Calculated properties

formula, case, functional, remark, "lg D_defect (D in cm²/s, 300 °C, ⊥ [010])"
Si adatom on the Si termination of C11b-MoSi2(101), "bulk-truncated surface, most stable termination", PBEsol + transition-state theory with r2SCAN vibrations, the same calculation in r2SCAN missed its lab check on pure metals' adatoms; this ideal face wouldn't be stable in equilibrium, -7.2